Simulation summary

compound, symmetry, case, theory, remark, result
Al3Ta, "I4/mmm, tetragonal", "D022 structure, in shear on (001) along [110], other stresses relaxed", r2SCAN meta-GGA, -, true shear stress (at 1.4% shear strain) 1.64 GPa; true shear stress (at 3.5% shear strain) 4.08 GPa; true shear stress (at 7% shear strain) 7.99 GPa; true shear stress (at 10.5% shear strain) 11.6 GPa; true shear stress (at 14% shear strain) 14.7 GPa; true shear stress (at 17.5% shear strain) 16.8 GPa
Fe, "Im-3m, cubic", "in shear on (112) along [11-1], other stresses relaxed", RPBE, functionals differ widely for this metal; past the first instability in PBEsol, true shear stress (at 24.5% shear strain) 12.2 GPa; true shear stress (at 28% shear strain) 13.0 GPa; true shear stress (at 31.5% shear strain) 13.5 GPa; true shear stress (at 35% shear strain) 13.6 GPa; true shear stress (at 38.5% shear strain) 13.3 GPa; true shear stress (at 42% shear strain) 12.6 GPa
IrO2, "P4_2/mnm, tetragonal", "rutile-type structure, in shear on (001) along [010], other stresses relaxed", r2SCAN meta-GGA, "run without spin, though a magnetic state lies lower at the highest stress", true shear stress (at 1.4% shear strain) 1.64 GPa; true shear stress (at 3.5% shear strain) 4.10 GPa; true shear stress (at 7% shear strain) 8.21 GPa; true shear stress (at 10.5% shear strain) 12.3 GPa; true shear stress (at 14% shear strain) 16.5 GPa; true shear stress (at 17.5% shear strain) 20.6 GPa
CdTe, F-43m, "in shear on (110) along [001], other stresses relaxed", r2SCAN meta-GGA, -, true shear stress (at 21% shear strain) 4.29 GPa; true shear stress (at 24.5% shear strain) 4.98 GPa; true shear stress (at 25.4% shear strain) 5.00 GPa
InP, F-43m, "ordered alloy with Cd on 1 of 8 In sites, neutral In7CdP8 cell of symmetry F-43m, in shear on (111) along [11-2], other stresses relaxed", DFT (PBEsol), -, true shear stress (at 1.4% shear strain) 0.25 GPa; true shear stress (at 3.5% shear strain) 0.62 GPa; true shear stress (at 7% shear strain) 1.20 GPa; true shear stress (at 10.5% shear strain) 1.74 GPa; true shear stress (at 14% shear strain) 2.24 GPa; true shear stress (at 17.5% shear strain) 2.64 GPa
Mo3Si, "Pm-3n, cubic", "Cr3Si-type structure, in shear on (001) along [110], other stresses relaxed", DFT (PBEsol), -, true shear stress (at 21% shear strain) 20.4 GPa; true shear stress (at 24.5% shear strain) 21.9 GPa; true shear stress (at 28% shear strain) 22.5 GPa; true shear stress (at 31.5% shear strain) 21.9 GPa
Sn, I41/amd, "white-tin-type structure, in shear on (110) along [001], other stresses relaxed", RPBE, "so low a stress is rough, and there may be a later peak; past the first instability in r2SCAN", true shear stress (at 8.8% shear strain) 1.24 GPa; true shear stress (at 10.5% shear strain) 1.30 GPa; true shear stress (at 11.4% shear strain) 1.28 GPa; true shear stress (at 12.2% shear strain) 1.25 GPa; true shear stress (at 14% shear strain) 1.11 GPa
TiSi2, P6222, "C40 structure, in shear on (0001) along [-12-10], other stresses relaxed", RPBE, -, true shear stress (at 1.4% shear strain) 1.25 GPa; true shear stress (at 3.5% shear strain) 3.10 GPa; true shear stress (at 7% shear strain) 6.04 GPa; true shear stress (at 10.5% shear strain) 8.53 GPa; true shear stress (at 14% shear strain) 10.4 GPa; true shear stress (at 17.5% shear strain) 11.8 GPa
IrSi, "Pnma, orthorhombic", "MnP-type structure, axes b < a < c, in shear on (100) along [010], other stresses relaxed", r2SCAN meta-GGA, -, true shear stress (at 1.4% shear strain) 1.44 GPa; true shear stress (at 3.5% shear strain) 3.50 GPa; true shear stress (at 7% shear strain) 6.30 GPa; true shear stress (at 10.5% shear strain) 7.94 GPa; true shear stress (at 12.2% shear strain) 8.35 GPa; true shear stress (at 14% shear strain) 8.49 GPa
BP, "F-43m, cubic", "in shear on (111) along [11-2], other stresses relaxed", DFT (PBEsol), -, true shear stress (at 1.4% shear strain) 2.04 GPa; true shear stress (at 3.5% shear strain) 4.95 GPa; true shear stress (at 7% shear strain) 9.45 GPa; true shear stress (at 10.5% shear strain) 13.3 GPa; true shear stress (at 14% shear strain) 16.2 GPa; true shear stress (at 17.5% shear strain) 18.5 GPa